DFT results

The B–As complex (B$_\text{Si}$–As$_\text{Si}$) in low quartz (SiO$_{2}$) (charge 0, C1 symmetry, local vibrational mode: the highest of 3, in a phonon gap) was studied in r²SCAN (remark: the structure may be metastable in r2SCAN), where its share of the mode's kinetic energy (on a nearby As) equals 0.05, its share of the mode's kinetic energy (on an O 1.42 Å from the defect's B, the 3rd highest in share of 3 such) equals 0.03 and its angle of the motion from the c axis (for the defect's B) equals 63 degrees.

Within r²SCAN, a Zn atom (bonded to 4 O at 1.87 to 2.11 Å) in amorphous InGaZnO4 (defect-free, quenched sample 8) (remark: such values missed their lab check; a learned potential made the glass; the sign means little, as η is near 1) is found to have a quadrupole coupling C_Q of ⁶⁷Zn of -24.7 MHz and a field-gradient asymmetry η of 0.92.

a short-circuited metal-insulator-metal stack (metal: Pt(111), insulator: wurtzite Al$_{0.67}$Sc$_{0.33}$N(0001)) (8-cation-layer monodomain film, minority cations ordered in zigzag chains, sharp interfaces, fcc Pt electrodes strained to the film lattice, layer index increasing in the direction of the polarization) was studied in r2SCAN+rVV10 (remark: not checked against measurements), where its mean cation Bader charge in cation plane 7 equals 2.23 e and its mean cation Bader charge in cation plane 8 equals 2.19 e.

Within transition-state theory on optB88-vdW//r2SCAN+rVV10, the reaction [C6H17N2Si]* + Mo(NtBu)2(NMe2)2 → NMe2* + [C6H17N2Si]Mo(NtBu)2(NMe2)* (Mo(NtBu)2(NMe2)2 = bis(tert-butylimido)bis(dimethylamido)molybdenum) at a full inhibitor layer of bis(dimethylamino)dimethylsilane (bound by SiMe2(NMe2)2 → SiC6H17N2* + ½ H2; 2.0 per nm²) on pristine Mo(110) (1.54 nm² supercell, gas pressure 10 Pa) (remark: not checked against measurements; a higher saddle may lie on the way; from a constrained structure, not a true saddle; with estimated vibrations) is found to have a log10 of the net rate per site in s⁻¹, ignoring competing reactions (150 °C) of -34.9, a log10 of the net rate per site in s⁻¹, ignoring competing reactions (250 °C) of -29.4 and a log10 of the net rate per site in s⁻¹, ignoring competing reactions (350 °C) of -25.8.

Diffusion of interstitial S in zinc-blende SiGe (F-43m, cubic) (an ordered alloy, path: the lowest for long-range travel, charge 0) was studied in HSE (remark: not checked against measurements), where its migration barrier equals 1.64 eV.

the gas-phase reaction WCl5 → WCl4 + Cl was studied in a collision-limit estimate on r2SCAN-D4//PBE0-D3(BJ) with Lindemann falloff (remark: not checked against measurements; spin-orbit coupling is treated only roughly), where its log10 of an upper bound on the rate constant in s⁻¹ (300 °C, in 100 Pa of N2) equals -8.8.

Within r2SCAN+rVV10, acetone adsorbed on bare α-Al2O3(0001) (molecular adsorption, coverage 0.73 nm⁻²) is found to have a net Bader charge on the adsorbate of 0.01 e and a vacuum level shift on adsorption of -1.00 eV.

Within r²SCAN, InAu$_{2}$Lu (Fm-3m, cubic) (r²SCAN geometry) is found to have a ballistic conductance per area (across the (001) plane) of 0.670 ×10¹⁵ S/m², a ballistic conductance per area (across the (110) plane) of 0.677 ×10¹⁵ S/m² and a ballistic conductance per area (across the (111) plane) of 0.716 ×10¹⁵ S/m².

the reaction Ru(EtCp)(dmpd)* → Ru(cyclo[C(CHCH3)CHCHCHCH])(dmpd)* + H* on Ru(10-11) (dmpd: 2,4-dimethylpentadienyl) was studied in harmonic transition-state theory on RPBE//rev-vdW-DF2 (remark: close to its periodic image, so may depend on the cell's size), where its log10 of the backward rate constant in s⁻¹ (300 °C, per site at unit coverages) equals -5.5.

The reaction C3H9Si* + H2O → C3H10OSi + H* at a full inhibitor layer of (dimethylamino)trimethylsilane (bound by SiMe3(NMe2) + H* → SiC3H9* + C2H7N; 3.0 per nm²) on hydroxylated monoclinic ZrO$_{2}$(-111) with 4.5 bridging OH nm⁻² (1.33 nm² supercell, gas pressure 10 Pa) was studied in transition-state theory on HSE06-D3(BJ)//r2SCAN+rVV10 (remark: r2SCAN+rVV10 missed its lab check on layers' densities and losses; a lower path may exist; with estimated vibrations), where its log10 of the net rate per site in s⁻¹, ignoring competing reactions (150 °C) equals -7.3, its log10 of the net rate per site in s⁻¹, ignoring competing reactions (250 °C) equals -5.9, its log10 of the net rate per site in s⁻¹, ignoring competing reactions (350 °C) equals -5.0 and its log10 of the net rate per site in s⁻¹, ignoring competing reactions (450 °C) equals -4.3.

The etch step (*Si)SiF3 → *SiF + SiF2(g) (SiF2 leaving; once the site has reacted with 2 HF) on Si(111), with one H on each top Si atom (1.15 nm² cell) was studied in rev-vdW-DF2//r2SCAN+rVV10 (remark: r2SCAN+rVV10 missed its lab check on desorption), where its reaction energy (to the separated products) equals 1.75 eV and its desorption energy of the gaseous product equals 0.35 eV.

Within binary-encounter-Bethe (BEB) theory on Hartree-Fock orbitals with an ωB97M-V threshold, gaseous Ta(vinyl)Cl4 (name: tetrachloro(vinyl)tantalum) (remark: not checked against measurements; Hartree-Fock's electronic state may differ from DFT's) is found to have a total electron-impact ionization cross section at 100 eV of 19.4 Å², a total electron-impact ionization cross section at 200 eV of 15.3 Å², a total electron-impact ionization cross section at 500 eV of 8.88 Å² and a total electron-impact ionization cross section at 1000 eV of 5.36 Å².

The reaction N-H* + Ru(C6H6)(chd) → N-Ru(C6H6)(chd·H)* (Ru(C6H6)(chd) = (benzene)(1,3-cyclohexadiene)ruthenium) on AlN(0001) fully covered by NH$_{2}$ and NH$_{3}$ in a 3:1 ratio, one per top Al site (1.00 nm² supercell, gas pressure 10 Pa) was studied in transition-state theory on rev-vdW-DF2//r2SCAN+rVV10 (remark: this method missed its lab check on sticking probabilities; a lower path may exist; includes a surface proton's move; the polar slab has an unscreened field; the product can fall back, so it assumes a further step that takes 1 s), where its log10 of the net rate per site in s⁻¹, ignoring competing reactions (150 °C) equals -26.8, its log10 of the net rate per site in s⁻¹, ignoring competing reactions (250 °C) equals -24.6, its log10 of the net rate per site in s⁻¹, ignoring competing reactions (350 °C) equals -23.1 and its log10 of the net rate per site in s⁻¹, ignoring competing reactions (450 °C) equals -22.0.

The V_Cu–N complex in Al$_{2}$Cu (I4/mcm, tetragonal) (N in 4-fold Al coordination) was studied in r²SCAN, where its shortest N-Al distance equals 1.87 Å, its distance of N from the nearest ideal Al site (an occupied one) equals 1.72 Å and its distance of N from the nearest vacated Cu site equals 2.8 Å.

The O–Mg complex (O$_\text{N}$–Mg$_\text{Si}$) in β-Si$_{3}$N$_{4}$ (P6$_{3}$/m, hexagonal) (most favourable atomic arrangement for each defect charge) was studied in r²SCAN (remark: not checked against measurements), where its lowest principal value of the elastic dipole (positive if it expands the crystal) (charge -1, Fermi level at the valence band top) equals 6.6 eV, its middle principal value of the elastic dipole (positive if it expands the crystal) (charge -1, Fermi level at the valence band top) equals 13.4 eV and its highest principal value of the elastic dipole (positive if it expands the crystal) (charge -1, Fermi level at the valence band top) equals 16.0 eV.

Within r2SCAN+rVV10, the noncentrosymmetric orthorhombic Pca2₁ polymorph of HfO$_{2}$ ((011) film, biaxial strain ε = +1%, uniform switching, tetragonal pathway) (remark: this method missed its lab check; the tetragonal structure is no minimum here, so the path may pass by others; real films switch at far lower fields) is found to have an intrinsic coercive field from the path's steepest slope (forward) of 18.5 MV/cm and an intrinsic coercive field from the path's steepest slope (backward) of 18.5 MV/cm.